Simulation summary

At the r2SCAN+U level, K2CuO2 (#71) shows a formation energy of -1.2 eV per atom.
At the r2SCAN+U level, LiMnF3 (P3c1) shows a formation energy of -3.0 eV per atom.
At the r²SCAN level, Li2O2 (Pnnm) shows a formation energy of -1.5 eV per atom. In the lab, Li2O2 (P63/mmc) shows a formation enthalpy of -151.2 kcal/mol (298 K).
According to r²SCAN, Sn4Sb2Te (#166) has a formation energy of 0.0 eV per atom.
At the r²SCAN level, BeSi2O5 (#13) shows a formation energy of -3.0 eV per atom.
At the r²SCAN level, HBO2 (#5) shows a formation energy of -2.0 eV per atom. As measured, HBO2 (phase not stated) has a formation enthalpy of -794.25 kJ/mol, or -2.058 eV/atom (298.15 K).
At the r2SCAN+rVV10 level, CsRhTe2 (#166) shows a formation energy of -0.7 eV per atom.
According to r²SCAN, TiNiGe half-Heusler has a formation energy of -0.7 eV per atom.
According to r²SCAN, Tm11S15 (#12) has a formation energy of -2.4 eV per atom.
At the r²SCAN level, Y2ThRu2 (C2/c) shows a formation energy of -0.4 eV per atom.
At the r²SCAN level, Al3O3(PO4) (#157) shows a formation energy of -3.0 eV per atom.
According to r2SCAN+rVV10, MgIn3N4 (P-43m) has a formation energy of -0.1 eV per atom.
At the r²SCAN level, Y2BiS (R-3m) shows a formation energy of -1.6 eV per atom.
According to r²SCAN, Li2PdPt (#187) has a formation energy of -0.5 eV per atom.
At the r2SCAN+rVV10 level, LiMg4Pd4GeSb3 (#25) shows a formation energy of -0.6 eV per atom.
At the r2SCAN+rVV10 level, PtSnTe2Cl2 (#166) shows a formation energy of -0.7 eV per atom.
At the r²SCAN level, CoSi3 (#164) shows a formation energy of -0.2 eV per atom.
According to optB86b-vdW, HgI2 (#194) has a formation energy of -0.1 eV per atom. Experiment gives HgI2 (P42/nmc) a formation enthalpy of -105.5 kJ/mol (298 K).
At the r²SCAN level, K2PtH4 (P4/mmm) shows a formation energy of -0.5 eV per atom.
At the r²SCAN level, Ba4Ga5AlO12Te (#82) shows a formation energy of -2.5 eV per atom.
At the rev-vdW-DF2 level, NF3 (#198) shows a formation energy of -0.5 eV per atom.
According to r2SCAN+D4, Y5N3F4 (#139) has a formation energy of -2.9 eV per atom.
At the r²SCAN level, W2CuGaAl4 (#132) shows a formation energy of -0.2 eV per atom.
At the r²SCAN level, Zr3GeC (#63) shows a formation energy of -0.9 eV per atom.